DFT results

Task: estimate the r²SCAN result for the (010) face of Pd$_4$Cu$_3$ (C2/m).
Answer: surface energy 1.62 J/m2

Task: estimate the strained cells' levels (r2SCAN, without spin-orbit coupling) result for Mg$_2$SnSiP$_4$ (I-4).
Answer: holes' deformation potential 1.9 eV